OFR2 gives Mo substituting for Pd (site 1 of 2) in D022 TaPd3 (I4/mmm) (1 in 27) (remark: doubtful: it includes the strain energy of another functional's geometry) a substitutional energy of 1.61 eV.
PBEsol gives Li3AgCd2Ge2Se6Te2 (P1) an enthalpy of formation of -0.54 eV per atom.
rev-vdW-DF2 gives Ge2O3 (R-3) a calculated bandgap energy of 2.98 eV.
optB88-vdW predicts that a LaRhGe(11-20) slab (P63/mmc) (8.5 Å slab) has a workfunction of 3.95 eV.
PET-OMat-S (machine-learned potential) gives Ni-site Mn (MnNi) in Ti2NiAu (P4mm) (1 of 8 replaced) a substitutional energy of 0.84 eV.
PBEsol gives In6GaSb7 (P1) a calculated gap between the highest occupied and lowest unoccupied levels of 0.000 eV.
HSE03 gives Sr8ZnBi5 (I-4) a density of states N(E) averaged over approximately EF ± 0.4 eV of 0.366 states/eV per atom.
LDA predicts that a neutral Al-on-Cu antisite (AlCu) in Cu2ZnAlTe4 (I-42m) (32-atom host supercell, chemical potentials taken from the elemental phases) (remark: doubtful: it includes the strain energy of another functional's geometry) has an E_form of -1.35 eV.
PBEsol predicts that the neutral Cu vacancy (VCu) (site 3 of 3) in RuCu3Al6 (P3m1) (40-atom supercell) has a density of states N(E) averaged over approximately EF ± 0.4 eV of 0.241 states/eV per atom.
AM05 gives Zn-site Ga (GaZn) in BaCaZnS3 (Cmcm) (1 of 6 replaced) (remark: doubtful: it includes the strain energy of another functional's geometry) a substitutional energy of 0.99 eV.
PET-OMat-S (machine-learned potential) gives Y-site Ta (TaY) in C15 YCo2 (1 of 8 replaced) a substitutional energy of 0.62 eV.
RS-DDH gives a neutral O vacancy (site 1 of 3) in Ca2AlNbO6 (P21/c) (40-atom cell) a calculated widest DOS gap near the Fermi level EF of 3.599 eV and a calculated gap between the highest occupied and lowest unoccupied levels of 1.977 eV.
r²SCAN predicts that W substituting for Hf in HfRuGa5 (P4/mmm) (1 in 4) has a substitutional energy of 2.91 eV.
HSE06 gives Cl substituting for F in rutile NiF2 (P42/mnm) (1 in 16) a calculated widest DOS gap near the Fermi level EF of 5.375 eV, a calculated gap between the highest occupied and lowest unoccupied levels of 5.375 eV, a net magnetic moment of the simulation cell (spin only) of 0.000 μB and a maximum spin magnetic moment on a single atom of 1.808 μB. When undoped NiF2 (P42/mnm) is measured, the band gap is 9.0 eV.
PBEsol predicts that a neutral As-on-Sb antisite (AsSb) (4-fold site) in Sr2Cu4AsSb3 (P-4m2) (30-atom supercell) has a density of states N(E) averaged over approximately EF ± 0.4 eV of 0.311 states/eV per atom.
BEEF-vdW predicts that InAl2P2As (I-4m2) (remark: doubtful) has an electron effective mass of 0.35 m0.